crystal & system & functional & shortest bond from adsorbate O to surface Mg [Å] & largest change in O-O bond length on adsorption [Å] \\
\hline
O2 adsorbed on bare MgO(100) & coverage 0.71 per nm², intact & r2SCAN+rVV10 & 2.57 & 0.001 \\